Simulation summary

[HSE06 ΔSCF on r2SCAN+rVV10 geometries] hydroxylated (-111) surface of monoclinic HfO2 with 2.3 terminal and 2.3 bridging OH groups per nm², surface Hf atom (bonded to 6 O, and to N of the adsorbate; 1.6 Å below the adsorbate-free surface's top heavy atom) beside intact adsorbed imidazole, areal coverage of 0.76 per square nanometer (remark: its lab check passed, but had no case like this; its calibration, in a metal, may not carry over; less sure for a transition metal in a compound): core-level Hf 4f7/2 binding energy (from the vacuum level of the adsorbate-free surface, calibrated to one measured line) = 21.50 eV